Simulation summary

At the r²SCAN level, tetragonal Nb8PdGe2Sb4 [I-42m, no. 121] shows a unscreened plasma energy of free electrons of 2.96 eV, a least unscreened plasma energy over polarisations of 2.90 eV, a lowest plasmon of 19.42 eV, a sunlight absorbed by an opaque piece of 45 %, a daylight through a 10 nm film of 23 % and a width of hyperbolic range of 0.00 eV.
At the r²SCAN level, cubic ScHfCoCu [F-43m, no. 216] shows a unscreened plasma energy of free electrons of 4.66 eV, a lowest plasmon of 14.44 eV, a plasmonic quality −ε1/ε2 at 633 nm of 0.05, a sunlight absorbed by an opaque piece of 45 %, a daylight through a 10 nm film of 33 % and a mean interband ε2 from 800 to 2500 nm of 25.
According to r2SCAN+rVV10, La6P5Te [C2/m] has a unscreened plasma energy of free electrons of 2.78 eV, a lowest plasmon of 0.88 eV, a width of clear window above plasmon of 0.50 eV, a sunlight absorbed by an opaque piece of 67 %, a daylight through a 10 nm film of 48 % and a width of hyperbolic range of 0.00 eV.
According to r²SCAN, tetragonal Ca2MgPd5Zn2 [P4/mbm, no. 127] has a unscreened plasma energy of free electrons of 4.45 eV, a least unscreened plasma energy over polarisations of 3.67 eV, a lowest plasmon of 8.17 eV, a plasmonic quality −ε1/ε2 at 633 nm of 0.70, a sunlight absorbed by an opaque piece of 35 % and a daylight through a 10 nm film of 36 %.
At the r²SCAN level, monoclinic PdAsSe [P21/c, no. 14] shows a unscreened plasma energy of free electrons of 3.35 eV, a least unscreened plasma energy over polarisations of 2.93 eV, a lowest plasmon of 19.19 eV, a sunlight absorbed by an opaque piece of 47 %, a daylight through a 10 nm film of 25 % and a width of hyperbolic range of 0.00 eV.
At the r²SCAN level, orthorhombic BaIr2Ga3 [Cmcm, no. 63] shows a unscreened plasma energy of free electrons of 3.34 eV, a least unscreened plasma energy over polarisations of 3.20 eV, a lowest plasmon of 12.21 eV, a plasmonic quality −ε1/ε2 at 633 nm of 0.44, a sunlight absorbed by an opaque piece of 43 % and a daylight through a 10 nm film of 37 %.
At the r²SCAN level, orthorhombic HfZr5 [Cmmm, no. 65] shows a unscreened plasma energy of free electrons of 5.82 eV, a least unscreened plasma energy over polarisations of 5.49 eV, a lowest plasmon of 8.16 eV, a plasmonic quality −ε1/ε2 at 633 nm of 0.30, a sunlight absorbed by an opaque piece of 36 % and a daylight through a 10 nm film of 26 %.
At the r²SCAN level, orthorhombic Y2PtZn3 [Pmm2, no. 25] shows a unscreened plasma energy of free electrons of 4.49 eV, a least unscreened plasma energy over polarisations of 4.10 eV, a lowest plasmon of 12.86 eV, a plasmonic quality −ε1/ε2 at 633 nm of 0.87, a sunlight absorbed by an opaque piece of 31 % and a daylight through a 10 nm film of 38 %.